DFT results

an O vacancy with added 2 F near the interface of amorphous SiO2 on amorphous InGaZnO4 (5.6 Å into the amorphous SiO2 from interface 1) was studied in HSE06 (remark: one site in one model; not checked against measurements), where its energy released on binding 2 free F atoms at constant charge +1 equals 7.84 eV, its energy released on binding 2 free F atoms at constant charge 0 equals 10.04 eV, its binding energy of 2 F relative to free atoms (positive = bound), with the Fermi level at midgap of amorphous InGaZnO₄ equals 5.70 eV and its energy required to remove 2 F as free atoms, with EF at the CBM of amorphous InGaZnO₄ equals 8.19 eV. oxygen vacancy with 2 incorporated fluorine atoms near the interface of amorphous Al₂O₃ on amorphous InGaZnO₄ (0.2 Å into the amorphous InGaZnO4 from interface 1) was studied in r²SCAN (remark: one site in one model; not checked against measurements), where its energy released on binding 2 free F atoms at constant charge +1 equals 8.20 eV and its energy released on binding 2 free F atoms at constant charge 0 equals 9.32 eV.